## amorphous In-Ga-O with In:Ga = 1:1, O atom (bonded to 3 In; 3.14 Å from the defect) at an O vacancy (charge +2; the missing O was bonded to 3 In and 1 Ga; nearest metals In at 2.4 Å, In at 2.5 Å, Ga at 2.7 Å, In at 2.7 Å and Ga at 3.2 Å)
LAK on r²SCAN geometries results
remark: such values missed their lab check; a learned potential made the glass; the structure isn't a minimum in HSE06
¹⁷O quadrupole coupling C_Q (eQV_zz/h): 4.70 MHz

## reaction H2O2* → 2 OH* on Ir(111) precovered with 1.9 hfac per nm², 1.61 nm² cell, hfac: hexafluoroacetylacetonate
RPBE//rev-vdW-DF2 results
remark: the saddle has no imaginary mode on a rigid slab; the saddle is mainly another motion than the bond's breaking; the clean surface's cell may differ in width
transition-state destabilisation relative to the clean surface, both energies referenced to the gas (positive = less stable): 0.27 eV

## reaction CoH(tmeda)Cl* → Co(tmeda)Cl* + H* on Co(0001), tmeda: tetramethylethylenediamine
optB88-vdW//rev-vdW-DF2 results
remark: this method puts whole depositions too far uphill; a pose with a barely broken bond is lower
energy change of the surface reaction, each species adsorbed on its own: 0.08 eV

## Pd_5 on clean TaC(100), minimum-energy surface-parallel geometry
r²SCAN+rVV10 results
minimum Pd–Pd distance within the cluster: 2.74 Å
d_min to surface C: 2.00 Å
cluster charge by Bader (QTAIM) partitioning: -1.31 e
cluster-projected net spin moment, Hirshfeld scheme: 0.0 μB
cluster/support interaction energy with the isolated cluster kept at its adsorbed geometry (positive for attraction): 14.05 eV

## amorphous multicomponent oxide with In, Ga and Zn cations in a mole ratio of 1:4:1, Ga atom (bonded to 5 O; 3.64 Å from the defect) (the higher in coupling of 2 such) at interstitial H (charge +1; as a hydroxyl; nearest metals Ga at 2.4 Å, Ga at 2.4 Å, Ga at 2.8 Å, Zn at 2.9 Å and Ga at 3.0 Å)
LAK on r²SCAN geometries results
remark: such values missed their lab check; a learned potential made the glass
C_Q(⁷¹Ga): -7.6 MHz

## GeSe2 with an amorphous structure, reaction Ge-Se + HF → Ge-F + H-Se of one molecule with one Ge-Se bond, one 2.41 Å bond taken as typical, in a 103° Ge–Se–Ge linkage with 4 Se on the attacked Ge and 2 Ge on the leaving-group Se, once the product has formed
r²SCAN+rVV10 results
remark: a learned potential made the glass
distance of the departing selenium atom from the attacked germanium atom: 3.99 Å
distance from the molecule-derived F to the attacked Ge site: 1.80 Å
separation of the migrating hydrogen from the molecule-derived fluorine: 4.11 Å
distance between the leaving-group selenium and the transferring hydrogen: 1.48 Å

## amorphous Al2O3 with 7.2 OH per nm², C atom (in a molecule with no bond to the surface; bonded to H, N and 2 C; one of 2 alike) of intact adsorbed SiH3(NiPr2), coverage 0.90 per nm²
r²SCAN ΔSCF on r²SCAN+rVV10 geometries results
remark: not checked against measurements; one small patch, and a learned potential made the glass; the surface is metastable, as it has a lower form
core-level C 1s binding-energy shift (relative to C bonded to H, N and 2 C in gaseous SiH3(NiPr2)): -0.45 eV
initial-state part of the C 1s shift (relative to C bonded to H, N and 2 C in gaseous SiH3(NiPr2)): 0.41 eV
final-state (screening) part of the C 1s shift (relative to C bonded to H, N and 2 C in gaseous SiH3(NiPr2)): -0.86 eV

## rutile GeO2, substitutional iron on the germanium site (Fe_Ge), charge +1, spin 3/2, about D2h symmetry, nucleus: O with 1 Fe at 1.84 Å and 2 Ge at 1.90 to 1.97 Å, 1.84 Å from the atom with the most spin, mean of 4 alike
DD-PBE0 on HSE06 geometries results
isotropic part of the ¹⁷O hyperfine tensor: -5.55 MHz
anisotropic ¹⁷O hyperfine coupling constant b (A∥ = a + 2b): -6.11 MHz
eQV_zz/h at the ¹⁷O nucleus: 7.78 MHz
Voronoi spin population of the atom: 0.037 electrons

## HfSiO4 [I41/amd], La on Hf's site next to interstitial H, charge -1, spin 1/2, about C1 symmetry, nucleus: Si with 4 O at 1.62 to 1.64 Å, 1.87 Å from the atom with the most spin
HSE06 hybrid DFT results
remark: this charge is never the stable one
Voronoi spin population of the atom: 0.000 electrons
Ns↑ − Ns↓ in the atom's PAW sphere: -0.003 electrons
spin-up minus spin-down p occupation in the atom's PAW sphere: -0.004 electrons
d-orbital spin population in the atom's PAW sphere: 0.005 electrons

## α-cristobalite SiO2(101) surface with 4.9 single silanol groups per nm², band of the O-H stretch of hydrogen-bonded OH bonded to Hf and Si (one mode per cell) at the reacting site before the step O-HfCl3* + H2O2 → O-HfCl2(OOH)* + HCl (earlier: HfCl4 binds at O-H and loses Cl as HCl), lateral cell size 1.6 nm²
GGA-PBEsol results
avg. bond length (stretching bonds): 0.998 Å

## amorphous In-Zn-O with In:Zn = 5:1, O atom (bonded to 3 In at 2.06 to 2.22 Å), melt-quench model no. 7, without defects
LAK on r²SCAN geometries results
remark: such values missed their lab check; a learned potential made the glass
¹⁷O quadrupole coupling C_Q (eQV_zz/h): 4.10 MHz

## gas-phase ion-pair formation e⁻ + BMe2(NiPr2) → BMe2⁻ + NiPr2⁺ (rearranged) + e⁻
B2GP-PLYP-D3(BJ)//ωB97X-D3(BJ) results
remark: not checked against measurements
thermochemical reaction threshold ΔE(0 K): 9.69 eV